First-principles data

| formula | symmetry | system | functional | remark | energy of substitution [eV] |
|---|---|---|---|---|---|
| Ca$_{2}$Ni$_{12}$P$_{7}$ | P$\bar{6}$ | Sr$_\text{Ca}$ (15-fold site), substituted fraction x = 1/4 | PET-MAD-S 1.6 (machine-learned potential) | - | 0.9 |
| Pd7GaAs2Te2 | I4/mmm | Se substituting for Te, 1 in 4 | HSE06 | - | 0.3 |
| ordered Mg$_{0.125}$Cd$_{0.125}$Zn$_{0.75}$O | Pm | N$_\text{O}$ (site 5 of 8), substituted fraction x = 1/16 | r²SCAN+D3(BJ) | - | 5.0 |
| Sr2ScTaO6 | C2/m | Mo substituting for Ta, 1 in 4 | HSE06 | - | 4.1 |
| CrB-type tungsten monoboride | - | C$_\text{B}$, substituted fraction x = 1/14 | SOGGA | - | 2.8 |
| Ge$_{11}$Si | C2 | Ga$_\text{Ge}$ (site 1 of 6), substituted fraction x = 1/44 | PBEsol | doubtful | -0.1 |
| BaLa2FeS5 | I4/mcm | Cr substituting for Fe, 1 in 4 | HSE06 | - | 0.1 |
| Ca2Pd4SnGe3 | P-4m2 | As substituting for Ge (4-fold site), 1 in 12 | PBEsol | - | 0.0 |
| ScHf$_{2}$Zr$_{4}$Ti | P4/mmm | vanadium substitutional on Ti, substituted fraction x = 1/4 | r2SCAN | doubtful: the cells may be in different spin or electronic states, so their differences needn't come from the stated change | 0.4 |
| NiSi$_{2}$ (nickel disilicide) | Fm$\bar{3}$m | Mg$_\text{Ni}$, substituted fraction x = 1/16 | r²SCAN+rVV10 | - | 4.3 |
| Ti$_{7}$WC$_{6}$N$_{2}$ | Pm | Pb$_\text{Ti}$ (site 1 of 7), substituted fraction x = 1/14 | HSE06 | - | 9.9 |
| YNi$_{5}$B$_{2}$ | Immm | Zr$_\text{Y}$, substituted fraction x = 1/4 | r2SCAN | - | -0.1 |
| ReO3-type titanous fluoride | - | Ru$_\text{Ti}$, substituted fraction x = 1/8 | r2SCAN | - | 6.6 |
| KLi2LuSb2 | P-3m1 | Mg substituting for Li, 1 in 18 | PBEsol | - | 1.0 |
| BaFeO$_{3}$ | Pm$\bar{3}$m | Rb$_\text{Ba}$, substituted fraction x = 1/7 | PBEsol | - | 4.4 |
| CaMgCu | P2$_{1}$/c | Sn$_\text{Mg}$, substituted fraction x = 1/8 | optB88-vdW | doubtful: it includes the strain energy of another functional's geometry | -0.8 |
| C38-type manganese aluminum germanide | - | Cr$_\text{Mn}$, substituted fraction x = 1/8 | r2SCAN | - | 0.2 |
| MgZnSnO$_{4}$ | Cm | S$_\text{O}$ (site 5 of 6), substituted fraction x = 1/16 | SevenNet-l3i5 (machine-learned potential) | - | 2.9 |
| FrPbF$_{3}$ | R3c | In$_\text{Pb}$, substituted fraction x = 1/6 | PBEsol | - | 0.9 |
| palmierite-type Ba3Nb2O8 | R-3m | In substituting for Nb, 1 in 4 | HSE06 | doubtful: it includes the strain energy of another functional's geometry | 10.6 |
| Ag2CuSiS4 | I-4 | Sb substituting for Si, 1 in 4 | r²SCAN+SOC | doubtful: it includes the strain energy of another functional's geometry | 1.7 |
| Au$_{3}$Ag$_{3}$Ga | P6$_{3}$/m | Pb$_\text{Ga}$, substituted fraction x = 1/4 | HSE06 | - | 0.6 |
| TiV$_{5}$W$_{2}$ | I4/mmm | Ta$_\text{Ti}$, substituted fraction x = 1/4 | LDA | doubtful: it includes the strain energy of another functional's geometry | 0.0 |
| Cd3Hg2Se5 | Cm | Sb substituting for Se (site 3 of 5), 1 in 15 | PET-OMat-S (machine-learned potential) | - | 1.7 |
| MnCuGa | P63/mmc | Au substituting for Cu, 1 in 12 | PET-OMat-S (machine-learned potential) | - | 0.1 |
| WAlO$_{4}$ | C2/m | Au$_\text{W}$, substituted fraction x = 1/6 | PBEsol | - | 7.2 |
| Ca3Pd4Al4 | I-42m | Ni substituting for Pd, 1 in 12 | r2SCAN | - | 1.1 |
| AgAlTe$_{2}$ (silver aluminum ditelluride) | I$\bar{4}$2d | vanadium substitutional on Al, substituted fraction x = 1/8 | r²SCAN+rVV10 | - | 0.8 |
| ordered Hf$_{0.5}$Ti$_{0.5}$TaSe$_{4}$ | - | P$_\text{Se}$ (site 1 of 8) in a sheet, substituted fraction x = 1/32 | MACE-MPA-0 (machine-learned potential) | - | 0.8 |
| BaZnP$_{2}$O$_{7}$ (barium zinc diphosphate) | P$\bar{1}$ | Sr$_\text{Ba}$, substituted fraction x = 1/4 | HSE06 | doubtful: the cell isn't fully relaxed | 0.3 |
| chalcopyrite CuInSe2 | I-42d | Rh substituting for In, 1 in 8 | PBEsol | - | 1.7 |
| InGa$_{5}$P$_{2}$As$_{4}$ | Pmm2 | Sn$_\text{Ga}$ (site 1 of 5), substituted fraction x = 1/10 | HSE06 | doubtful: it includes the strain energy of another functional's geometry | 1.8 |